Simulation summary

1. 4H-SiC (P63mc), Mg on Si's site next to interstitial C, 4H polytype, charge -1, spin 1/2, on the quasi-cubic site of Si, about Cs symmetry, nucleus: C with 3 Si at 1.82 Å and 1 Mg at 2.05 Å, 2.95 Å from the atom with the most spin, mean of 2 alike: r2SCAN on HSE06 geometries net spin on the atom (in its Voronoi cell) 0.012 electrons
2. m-HfO2, rhodium interstitial, charge 0, spin 1/2, about C1 symmetry, nucleus: Hf with 7 O at 2.13 to 2.26 Å and 1 Rh at 2.46 Å, 2.46 Å from the atom with the most spin: r2SCAN on HSE06 geometries (remark: this charge is never the stable one) net spin on the atom (in its Voronoi cell) -0.024 electrons